{"formula": "In0.1875Ga0.8125Sb/AlSb on GaSb(001)", "xc": "HSE06+SOC", "conduction-band edge of AlSb above that of In0.1875Ga0.8125Sb [eV]": 0.520, "valence-band edge of In0.1875Ga0.8125Sb above that of AlSb [eV]": 0.511, "calculated band gap Eg of In0.1875Ga0.8125Sb [eV]": 0.425, "calculated band gap Eg of AlSb [eV]": 1.46}